monoclinic TiSc5As6 (C2/m) was studied in DFT (r2SCAN), where its nearest neighbours (Ti–As) equals 2.65 Å and its nearest neighbours (Sc–As) equals 2.71 Å.
Within DFT (r2SCAN), tetragonal GaCu2Zr2 (P4/mbm) is found to have a reflectance (450 nm) of 53 %, a reflectance (550 nm) of 58 %, a reflectance (633 nm) of 56 % and a reflectance (650 nm) of 56 %.
Within r²SCAN+rVV10, monoclinic YLa2CaSe4 (P2/m) is found to have a formation energy of -2.21 eV/atom.
monoclinic Ti2TeS6 (C2/m) was studied in r²SCAN+rVV10, where its mean electron effective mass equals 0.82 m_e.